Crystal	Space group	System	Theory	Remark	Total magnetic moment per atom [μB per atom]
MnIrCl6	C2, no. 5	-	HLE17	-	0.50
Rh4Ni5(100)	I4/mmm, no. 139	11.6 Å thick film	PBEsol	-	0.59
Mn2Ag2AlS6	-	slab model of the (010) surface, slab thickness of about 10 Å, indexed in the ordered cell, S atoms nearest the surface replaced with Te	WC	-	0.39
FeCuO	P4/nmm, no. 129	-	HSE06	not the ground state	1.36
Ta2W	-	slab model of the (001) surface, ~10 Å thick, outermost Ta replaced by V	r2SCAN	-	0.37
CaFePN(100)	P4/nmm, no. 129	5.4 Å thick film	HSE06	-	0.50
La3Co3Bi(0001)	P63/m, no. 176	8.5 Å thick film	r2SCAN	-	0.12
TiPdIn(10-10)	P-62m, no. 189	17.6 Å thick film	r2SCAN	-	0.27